First-principles data

formula; symmetry; theory; frequency of the most intense IR-active phonon [1/cm]; integrated intensity of the strongest infrared absorption band [km/mol]; infrared intensity sum [km/mol]; maximum polar-mode LO frequency ω_LO [1/cm]
CoLi3Na2O4; #58; r2SCAN+U and HSE06; 639; 747; 4747; 775
AuPS4; P-1; r2SCAN+rVV10 and r2SCAN; 583; 988; 1978; 619
BiO8SbSc2; #65; r2SCAN; 381; 3982; 11871; 768
willemite (O4SiZn2); -; r2SCAN; 891; 1209; 4123; 1005
SrMg(CO3)2; R-3; r2SCAN; 1437; 5198; 7007; 1579
NaP2S6Sc; #43; r2SCAN; 292; 526; 3493; 613
Bi3InSe6; #36; r2SCAN+rVV10 and r2SCAN; 39; 844; 4881; 235
Br3Y; #148; r2SCAN+rVV10 and r2SCAN; 177; 389; 553; 246
MgIn2S4; Fd-3m; r2SCAN; 210; 1782; 3078; 376
Sr2C3; Fdd2; r2SCAN; 1699; 2647; 6364; 1755
CaNO2Ta; #26; r2SCAN; 707; 1749; 10141; 1009
CuFe2(P2O7)2; P21/c; r2SCAN+U and HSE06; 1124; 3667; 20576; 1309
As2FeO; #26; r2SCAN+rVV10 and PBEsol+U; 504; 901; 1822; 562
tetragonal LaO4V; #141; r2SCAN; 773; 2849; 6019; 942
Sr3PtGa10O20; C2/m; r2SCAN; 539; 2494; 19284; 848
AsGa4Sb3; #121; r2SCAN+rVV10 and r2SCAN; 246; 470; 983; 255
BiMgO3; R-3; r2SCAN; 371; 1501; 4589; 632
half-Heusler RuSbTa; -; r2SCAN; 233; 1787; 2015; 292
F8HfPd2; #12; r2SCAN and HSE06; 449; 1095; 3555; 603
NpH3CPO5; P-1; r2SCAN+rVV10 and HSE06; 1083; 1780; 5903; 3143
CoMn2O4Si; #8; r2SCAN+U and HSE06; 875; 921; 5148; 951
B2BiMnO6; #2; r2SCAN+U and HSE06; 1160; 3283; 10869; 1386
P2S6Zn2; #148; r2SCAN+rVV10 and r2SCAN; 563; 2030; 3464; 598
Ag2Ba2HfSe5; #12; r2SCAN+rVV10 and r2SCAN; 101; 634; 2708; 211
Au2S4Sr; #88; r2SCAN; 354; 156; 698; 360
CdP2; I4122; r2SCAN; 156; 142; 427; 433
LaMnO6Te; #15; r2SCAN+U and HSE06; 503; 1172; 7155; 756
GaSi3C3N; Pm; r2SCAN; 783; 2326; 10115; 972
Ca3LaP3; #198; r2SCAN; 232; 853; 5183; 328
GeI2La2; #164; r2SCAN+rVV10 and r2SCAN; 120; 1601; 2049; 194
BRbSe3; #14; r2SCAN+rVV10 and r2SCAN; 539; 380; 685; 664
Be3(PO4)2·2H2O; #15; r2SCAN; 3372; 2119; 16138; 3685